Within r²SCAN, CaLa₂Mg (space group Pmm2) is found to have an average volume per atom of 34.3 Å³ per atom. Within PBEsol+D3, TePCl (space group P3m1) is found to have a calculated electronic band gap of 1.09 eV. Within TASK, CdHgTe₄Zn₂ (space group Cm) is found to have a me* of 0.10 mₑ. Experiment gives Sc2O2S (hexagonal, P63/mmc) a formation enthalpy of -1828 kJ/mol (298 K). Within r²SCAN, Sc2O2S (space group C2/c) is found to have a heat of formation of -3.29 eV/atom. Within DSH, Ruddlesden–Popper K₂O₇SrTa₂ (P = 3 GPa) is found to have a calculated direct band gap of 5.581 eV. Cu₃Pt₂Rh (space group P4/mmm) was studied in PBEsol, where its bulk modulus K equals 222 GPa. C₂GaPV₄ (space group P-6m2) was studied in OFR2, where its DOS within ~0.2 eV of EF equals 0.521 states/eV per atom. Within LDA, hexagonal-diamond germanium (applied [0001]–[11-20] shear of +3%) is found to have a softest optical mode frequency at q = 0 (negative if unstable) of 51.54 1/cm. C₅Si₂Sn (space group I-4) was studied in r²SCAN+SOC, where its calculated direct band gap equals 1.191 eV. Within PBEsol, BC₃Ti₃ (space group P4/mmm) (at the lattice parameters of Sc₃BC₃) is found to have a DOS within ~0.2 eV of EF of 0.351 states/eV per atom. Ba2YAsO6 (space group Fm-3m) was studied in MS2 (remark: doubtful: it includes the strain energy of another functional's geometry), where its heat of formation equals -2.81 eV/atom. CaMo₂O₅ (space group P2₁/m) (-1.5% equibiaxial strain in (100)) was studied in HSE06, where its elastic strain energy equals 5.137 meV per atom and its ⟨σ∥⟩ (tension positive) equals -4.337 GPa. AlIn3S4Se2 (space group Cm) was studied in TASK, where its me* equals 0.41 mₑ. BrH₃O (space group R3m) was studied in HSE06+D3, where its softest optical mode frequency at q = 0 (negative if unstable) equals 155.9 1/cm. Within HSEsol, AlNiPdZr (space group F-43m) is found to have a calculated electronic band gap of 0.00 eV. Within LDA, ordered Mg₁.₇₅Zn₀.₂₅Ge (space group P-43m) is found to have a heat of formation of -0.25 eV/atom. Within OFR2, Cd₂Se₃Te₃Zn₄ (space group P3m1) is found to have an average volume per atom of 26.9 Å³ per atom. HfInSe₂ (space group R-3m) was studied in SevenNet-l3i5 (machine-learned potential), where its average volume per atom equals 27.4 Å³ per atom. GaSiO3 (space group P-31m) was studied in BEEF-vdW, where its softest optical mode frequency at q = 0 (negative if unstable) equals 190.1 1/cm. Bi₂HfMgO₆ (space group R3) (applied [11-20]–[0001] shear of +1.5%) was studied in HSE06 (remark: without LO-TO splitting), where its top zone-centre optical mode equals 703 1/cm. Within MACE-MPA-0 (machine-learned potential), HfRuTiSi2 (space group I-4m2) is found to have an elastic constant C44 of 83.74 GPa, a VRH Poisson's ratio of 0.350, a polycrystalline longitudinal sound velocity of 5.451 km s⁻¹, a transverse acoustic velocity vT in polycrystalline form of 2.619 km s⁻¹ and a Debye temperature derived from elastic moduli of 351.6 K. MgScAu2 (space group P4/mmm) was studied in PET-MAD-S 1.6 (machine-learned potential), where its Debye temperature derived from elastic moduli equals 221.8 K. Within v2-sregTM, rhombohedral antimony (+3% equibiaxial strain in (10-10), other strain components zero) is found to have a DOS within ~0.2 eV of EF of 0.080 states/eV per atom. Sn4S5 (space group I4/m) (+2.4% biaxial strain in the (110) plane) was studied in vdW-DF3-opt2, where its DOS within ~0.2 eV of EF equals 0.461 states/eV per atom, its elastic strain energy equals 6.849 meV per atom and its ⟨σ∥⟩ (tension positive) equals 1.904 GPa.